First-principles data

Task: estimate the HSE06 result for Ni3PdTe8 (space group C2/m) (remark: doubtful: it includes the strain energy of another functional's geometry).
Answer: enthalpy of formation -0.30 eV/atom